Calculated properties

gaseous NbMe5⁻, doublet, anion of: pentamethylniobium by ωB97X-D3(BJ) => shortest center-to-ligand Nb-C distance 2.196 Å, longest centre–ligand distance r_max(Nb–C) 2.242 Å, min ∠C-Nb-C 81 degrees, maximum C–Nb–C valence angle 141 degrees